Within optPBE-vdW, a neutral N interstitial in In7Te (Fm-3m) (32-atom cell, Te-rich) (remark: doubtful: it includes the strain energy of another functional's geometry) is found to have a defect formation energy of 1.92 eV.